Computed values

We ran r²SCAN on monoclinic CuGeMg<sub>2</sub> (P2<sub>1</sub>/m, #11) and found that its resistivity–mean free path product along the worst axis is 28.6 ×10⁻¹⁶ Ω m².
When tetragonal CaCu<sub>2</sub>In<sub>9</sub> (I4<sub>1</sub>/amd, #141) is calculated with r²SCAN, the heat of formation is -0.1 eV atom⁻¹.
We ran r²SCAN on tetragonal Rh<sub>2</sub>Si<sub>2</sub>Zr (I4/mmm, #139) and found that its resistivity–mean free path product along the worst axis is 17.0 ×10⁻¹⁶ Ω m².
We ran r²SCAN on tetragonal AlGa<sub>6</sub>Sc (P4/mmm, #123) and found that its heat of formation is -0.2 eV atom⁻¹.
When tetragonal CaFeSi (P4/nmm, #129) is calculated with r²SCAN, the C<sub>abs</sub>/V of a small sphere in water (400–700 nm) is 18 μm²/μm³ and the C<sub>abs</sub>/V of a small sphere in water (700–1350 nm) is 4.1 μm²/μm³.
We ran r²SCAN on 2H-CuInO<sub>2</sub> (P6<sub>3</sub>/mmc, #194) and found that its per-atom electron population of the occupied Cu(3d) states is 9.6, its band center ε_3d − E<sub>VBM</sub> of occupied Cu states is -1.19 eV, its per-atom electron population of the occupied In(5s) states is 0.6, its band center ε_5s − E<sub>VBM</sub> of occupied In states is -6.63 eV, its per-atom electron population of the occupied In(5p) states is 0.8 and its band center ε_5p − E<sub>VBM</sub> of occupied In states is -4.81 eV.
When orthorhombic CuLiSe<sub>3</sub>Th (Cmcm, #63) is calculated with r²SCAN, the main component V<sub>zz</sub> of the EFG tensor at Li is -0.044 ×10²¹ V/m², the Li quadrupolar asymmetry parameter η<sub>Q</sub> is 0.85, the absolute value of eQV_zz/h at the lithium nucleus is 0.042 MHz, the highest Li NQR frequency is 0.024 MHz, the main component V<sub>zz</sub> of the EFG tensor at Cu is 0.36 ×10²¹ V/m² and the Cu quadrupolar asymmetry parameter η<sub>Q</sub> is 0.51.
When monoclinic Cl<sub>5</sub>PtRa (C2/c, #15) is calculated with r2SCAN+rVV10, the average volume per atom is 26 Å³/atom.
When tetragonal IrLa<sub>2</sub>Pt<sub>3</sub>Sn<sub>4</sub> (P-4m2, #115) is calculated with r²SCAN, the d<sub>NN</sub>(Pt–Sn) is 2.62 angstrom, the d<sub>NN</sub>(Ir–Sn) is 2.66 angstrom and the d<sub>NN</sub>(La–Sn) is 3.47 angstrom.
When monoclinic C<sub>21</sub>H<sub>16</sub>N<sub>2</sub>O (Cc, #9) is calculated with r2SCAN+rVV10, the per-atom electron population of the occupied C(2p) states is 2.7, the band center ε_2p − E<sub>VBM</sub> of occupied C states is -5.52 eV, the per-atom electron population of the occupied H(1s) states is 0.7, the band center ε_1s − E<sub>VBM</sub> of occupied H states is -6.82 eV, the per-atom electron population of the occupied O(2p) states is 4.7 and the band center ε_2p − E<sub>VBM</sub> of occupied O states is -4.25 eV.
We ran r2SCAN+rVV10 on Au2InGaTe4 (I-4) and found that its interband part of Im ε(ω) at a photon energy of 3 eV is 9.5 and its interband part of Im ε(ω) at a photon energy of 5 eV is 8.5.
We ran r²SCAN on KTl (Cmce) and found that its hole mass along the a-axis is 0.71 m₀, its m*<sub>h</sub>,∥c is 0.99 m₀ and its hole effective mass along b is 1.6 m₀.